{"compound": "rhombohedral ScIn₂GaO₆", "space_group": "R3", "method": "DFT (PBEsol)", "mean electron effective mass [m_e]": 0.28}
{"compound": "Sn2Ge4Se3Te3", "space_group": "Cm", "method": "DFT (r2SCAN)", "mean electron effective mass [m_e]": 0.16}
{"compound": "trigonal CdH₂O₂", "space_group": "P-3m1", "system": "two-dimensional structure, 3 layers", "method": "optB88-vdW", "mean electron effective mass [m_e]": 0.30}
{"compound": "tetragonal HfZrSiGeO₈", "space_group": "I-4m2", "method": "RPBE", "mean electron effective mass [m_e]": 0.63}
{"compound": "monoclinic Be₂Zn₃Se₂Te₃", "space_group": "Cm", "method": "DFT (PBE)", "mean electron effective mass [m_e]": 0.13}
{"compound": "monoclinic ordered Mg₀.₂₅Zn₀.₇₅O", "space_group": "Pm", "method": "DFT (r2SCAN)", "mean electron effective mass [m_e]": 0.25}
{"compound": "rhombohedral RbKSn₂O₃", "space_group": "R-3m", "method": "DFT-LDA", "mean electron effective mass [m_e]": 0.22}
{"compound": "CsRbGe2Cl6", "space_group": "Pm", "method": "DFT (r2SCAN)", "mean electron effective mass [m_e]": 1.38}
{"compound": "monoclinic SnPtS₄", "space_group": "C2/m", "method": "rev-vdW-DF2", "mean electron effective mass [m_e]": 0.41}
{"compound": "monoclinic Cd₃Ga₂GeO₈", "space_group": "Cm", "method": "PBE+D3(BJ)", "mean electron effective mass [m_e]": 0.13}
{"compound": "rhombohedral SnZnSe₂", "space_group": "R3m", "method": "DFT-LDA", "remark": "doubtful", "mean electron effective mass [m_e]": 0.32}
{"compound": "r-boron nitride", "system": "two-dimensional structure, 1 layer", "method": "DFT-LDA", "mean electron effective mass [m_e]": 0.92}
{"compound": "triclinic NaAg₃Ge₂S₆", "space_group": "P1", "method": "DFT (PBEsol)", "mean electron effective mass [m_e]": 0.19}
{"compound": "monoclinic Al₄SnGeSi₂O₁₄", "space_group": "Cm", "method": "DFT (r2SCAN)", "mean electron effective mass [m_e]": 0.47}
{"compound": "Al2Ga4Se3S3", "system": "sheet", "method": "DFT-LDA", "mean electron effective mass [m_e]": 0.24}
{"compound": "AlSb", "space_group": "F-43m", "method": "DFT (r2SCAN)", "mean electron effective mass [m_e]": 0.33, "measured": "electron mass = 0.39 m_e (300 K)"}
{"compound": "trigonal Zn₂NCl", "space_group": "P3m1", "method": "r²SCAN+D3(BJ)", "remark": "doubtful: the gap is so narrow that the bands may be inverted", "mean electron effective mass [m_e]": 0.10}
{"compound": "monoclinic WMoSe₃Te", "space_group": "C2/m", "method": "PBE+D3(BJ)", "mean electron effective mass [m_e]": 0.50}
{"compound": "triclinic YIn₂Ga₉N₁₂", "space_group": "P1", "method": "DFT (PBE)", "mean electron effective mass [m_e]": 0.13}
{"compound": "Mg3Cd2ZnO6", "space_group": "C2/m", "method": "AM05", "mean electron effective mass [m_e]": 0.22}
{"compound": "monoclinic CdTaVO₆", "space_group": "Cm", "method": "DFT (PBEsol)", "remark": "doubtful", "mean electron effective mass [m_e]": 2.64}
{"compound": "orthorhombic Al₃As₂Sb", "space_group": "Imm2", "method": "PW91", "mean electron effective mass [m_e]": 0.34}
{"compound": "trigonal Mg₃CdHg₅Zn₃S₁₂", "space_group": "P31m", "method": "DFT (PBEsol)", "mean electron effective mass [m_e]": 0.11}
{"compound": "monoclinic GaScAl₂B₂N₆", "space_group": "Cm", "method": "DFT (PBE)", "mean electron effective mass [m_e]": 1.71}
{"compound": "tetragonal Sr₄Zr₃SnO₁₂", "space_group": "P4/m", "method": "DFT-LDA", "mean electron effective mass [m_e]": 0.49}
{"compound": "monoclinic AuAsP₂Se₇", "space_group": "C2", "method": "DFT-LDA", "remark": "doubtful: the gap is so narrow that the bands may be inverted", "mean electron effective mass [m_e]": 0.37}
{"compound": "rhombohedral potassium germanium iodide", "space_group": "R3m", "method": "DFT (PBEsol)", "mean electron effective mass [m_e]": 0.21}
{"compound": "Mg2Zn2SiGeO8", "space_group": "Cm", "method": "DFT (PBE)", "mean electron effective mass [m_e]": 0.33}
{"compound": "CsPbBr2Cl", "space_group": "P4/mmm", "method": "DFT (PBE)", "mean electron effective mass [m_e]": 0.22}
{"compound": "orthorhombic SnSi₂GeO₈", "space_group": "Pmmm", "method": "DFT (PBE)", "mean electron effective mass [m_e]": 0.26}
{"compound": "rhombohedral Bi₂Te₂S", "space_group": "R3m", "system": "two-dimensional structure, 1 layer", "method": "DFT-LDA", "mean electron effective mass [m_e]": 0.10}
{"compound": "hexagonal Cs₃OCl", "space_group": "P6₃/mmc", "method": "DFT (PBE)", "mean electron effective mass [m_e]": 0.40}